First-principles data

Crystal & Space group & Case & Method & Mean density of states in a window of roughly ±0.4 eV centred on EF [states/eV per atom] & Maximum local spin moment [Bohr magnetons] \\
\hline
CoAl6 & R-3m, no. 166 & spins alternating (0001) planes & r2SCAN & 0.420 & 0.955 \\